Sn2SSe (R-3m)
functional: GGA-PBEsol
density: 5.790 g/cm³
average nearest-neighbor distance: 2.903 Å
a: 4.137 Å
lattice constant c: 20.22 Å
avg. NN distance at the Sn site (6 neighbors): 2.924 Å

CuIn (P3m1)
functional: GGA-PBEsol
N(E) within ~0.2 eV of E_F: 0.366 states/eV per atom
⟨v_F⟩: 8.921 10⁵ m/s

ZnHfO3 (R3c), +3% [11-20]/[0001] shear strain
functional: optB88-vdW
calculated band gap: 3.81 eV

TaSbO5 (Pmma), pressurized to 8 GPa
functional: GGA-PBEsol
remark: doubtful
calculated band gap: 0.62 eV

Sc4Co4Zn3In (Amm2)
functional: GGA-PBE
volume: 16.0 Å³/atom

AuScF4 (R-3m)
functional: r²SCAN
remark: doubtful
directionally averaged hole effective mass (harmonic mean): 4.608 m₀

Cd2SeTe (P-3m1)
functional: GGA-PBE
N(E) within ~0.4 eV of E_F: 0.248 states/eV per atom

LiLaTi2O6 (I-42m), at 3 GPa
functional: GGA-PBE
ΔV/V_0: -1.812 %

LuNiC2 (Amm2)
functional: PET-OMat-S (machine-learned potential)
volume: 11.5 Å³/atom

ScAlO3 (R3c)
functional: GGA-PBEsol
formation energy: -3.34 eV/atom

rhombohedral Ba2BiTaO6, (0001) biaxial strain, ε = +2%
functional: GGA-PBEsol
total energy per atom referenced to zero strain: 9.322 meV/atom
⟨σ_∥⟩ (tension positive): 4.686 GPa

MgSnS3 (P1)
functional: r²SCAN
density: 3.588 g/cm³
average nearest-neighbor distance: 2.496 Å
a: 3.705 Å
length of lattice vector b: 6.313 Å
lattice constant c: 9.675 Å
avg. NN distance at the Sn site (6 neighbors): 2.592 Å